Simulation summary

monoclinic ZrHfSe2Te2 (P2/m); r²SCAN+rVV10; lattice parameter a 6.588 Å; b-axis lattice constant 3.874 Å; unit cell dimension c 6.693 Å; density ρ 6.648 g/cc; average nearest-neighbor distance 2.745 Å; lattice angle β of the conventional cell 93.03 °
trigonal CsPbTlCl6 (P312); r2SCAN meta-GGA; lattice parameter a 7.255 Å; unit cell dimension c 7.531 Å; density ρ 3.663 g/cc; average nearest-neighbor distance 2.748 Å
InO (I4/mmm); HSE06 hybrid DFT; computed min. direct gap 1.678 eV
hexagonal Lu4SnC2Sb (P-6m2); BEEF-vdW; mean atomic volume 20.8 Å3/atom
monoclinic Li3TaSe3S (Cm); N12; E_f -0.92 eV atom⁻¹
PtGe (P3m1), on the lattice of SnGe; LAK; average DOS within approximately ±0.2 eV of the Fermi level 0.730 states/eV per atom
trigonal BaMg2S3 (P-3m1); OFR2; mean atomic volume 21.4 Å3/atom
tetragonal Sc3GaAlN5 (I4mm); HSE06 hybrid DFT; softest optical mode frequency at q = 0 (negative if unstable) 74.71 1/cm
monoclinic Hg2Zn2STe3 (Pm), 2 GPa; PBEsol+D3; computed E_gap 0.00 eV
Li2HgSiSSe3 (Cm); r2SCAN meta-GGA; computed min. direct gap 1.821 eV
orthorhombic ordered Ge0.5Sn0.5S (Amm2); r²SCAN+rVV10; average electron effective mass 0.20 m_0
KPF6 (R-3); LAK; computed min. direct gap 8.654 eV